First-principles data

Within r²SCAN, a germanium atom occupying a gallium lattice site in rhombohedral Y4Cu2ZnGa (R-3m) (sublattice concentration 1/4) is found to have a substitutional energy of -0.52 eV.